Task: estimate the r2SCAN+rVV10 result for Ba₈PtS₃I₄ (No. 166).
Answer: (ρλ)_max (worst transport axis) 188 ×10⁻¹⁶ Ω m²

Task: estimate the r2SCAN+rVV10 result for Ba₂NiRuSi₂ (No. 115).
Answer: (ρλ)_max (worst transport axis) 87.0 ×10⁻¹⁶ Ω m²